DFT results

When Fe2Si [P4/mmm] is calculated with DFT (r2SCAN), the electrons per atom (filled shells, Fe 3d) is 7.0, the band centre from the Fermi level (filled shells, Fe 3d) is -2.27 eV, the electrons per atom (filled shells, Si 3p) is 2.9 and the band centre from the Fermi level (filled shells, Si 3p) is -5.26 eV. We ran r2SCAN+rVV10 on FrSb2 [C2/m] and found that its volume is 44.4 Å³/atom.